Computed values

DFT-PBEsol predicts that Al incorporated on the Ge sublattice in phenacite-type germanium(IV) nitride (Al doping level: 16.7%) (remark: doubtful) has a net spin moment of the cell of 0.457 μB and a largest spin moment on one atom of 0.180 μB. DFT-PBEsol gives a neutral native N interstitial in willemite-II silicon nitride (28-atom simulation cell) a net spin moment of the cell of 1 μB and a largest spin moment on one atom of 0.302 μB. DFT-PBE predicts that a neutral missing Zn atom (next to 2 S and 2 Te) in orthorhombic ordered Cd0.5Zn0.5S0.75Te0.25 [Pmm2] (32-atom simulation cell) (remark: doubtful: the moment doesn't fit the electron count, so bands are partly filled on this k-mesh) has a net spin moment of the cell of 0.667 μB and a largest spin moment on one atom of 0.114 μB. DFT-PBE predicts that V substituting for Ge in HfGe2TiO8 [Cmmm] (1 in 4) has a net spin moment of the cell of 1 μB and a largest spin moment on one atom of 0.773 μB. DFT-r2SCAN predicts that a neutral missing Zr atom in β-zirconium nitride iodide (24-atom simulation cell) (remark: doubtful) has a net spin moment of the cell of 1.907 μB. DFT-PBE predicts that N incorporated on the O sublattice (site 4 of 4) in monoclinic ordered Hf0.5Zr0.5O2 [Pc] (1 of 16 replaced) has a net spin moment of the cell of 1 μB and a largest spin moment on one atom of 0.836 μB. DFT-PBEsol gives a neutral Ti vacancy in ilmenite NiTiO3 [R-3] (40-atom cell) (remark: not the ground state) a net spin moment of the cell of 12 μB and a largest spin moment on one atom of 1.471 μB. DFT-PBEsol gives O substituting for N (next to 3 Ge) in Ge3Si3N8 [P-6] (1 in 16) (remark: doubtful) a net spin moment of the cell of 0.333 μB and a largest spin moment on one atom of 0.025 μB. DFT-r2SCAN predicts that a neutral native H interstitial in monoclinic MgC4H4O4 [C2] (26-atom simulation cell) has a net spin moment of the cell of 1 μB and a largest spin moment on one atom of 0.386 μB. PW91 predicts that Bi incorporated on the Te sublattice (site 2 of 3) in trigonal Cd5HgS3Te3 [P3m1] (1 of 9 replaced) (remark: doubtful: the moment doesn't fit the electron count, so bands are partly filled on this k-mesh) has a net spin moment of the cell of 0.608 μB and a largest spin moment on one atom of 0.139 μB. DFT-PBEsol predicts that Nb incorporated on the Hf sublattice in tetragonal hafnium dioxide (1 of 8 replaced) has a net spin moment of the cell of 1 μB and a largest spin moment on one atom of 0.752 μB. DFT-PBEsol predicts that N substituting for O (next to 2 Al and 2 Y) in YAlO3 [R32] (16.7% N) has a net spin moment of the cell of 1 μB and a largest spin moment on one atom of 0.532 μB. DFT-r2SCAN predicts that Mn substituting for Hg (next to 3 S and 1 Te) in Hg3S2Te [P3m1] (1 in 12) (remark: doubtful: the moment doesn't fit the electron count, so bands are partly filled on this k-mesh) has a net spin moment of the cell of 4.889 μB and a largest spin moment on one atom of 4.256 μB. DFT-PBEsol predicts that a neutral missing Zr atom in β-Zr2N2S (40-atom simulation cell) (remark: doubtful) has a net spin moment of the cell of 1.922 μB. DFT-PBE predicts that a neutral missing Zr atom in rhombohedral Li2ZrTeO6 [R3] (40-atom simulation cell) has a net spin moment of the cell of 4 μB and a largest spin moment on one atom of 0.504 μB. DFT-PBEsol predicts that Ti incorporated on the Cr sublattice in rhombohedral CrF3 (chromium trifluoride) [R-3c] (1 of 8 replaced) has a net spin moment of the cell of 22 μB and a largest spin moment on one atom of 2.466 μB.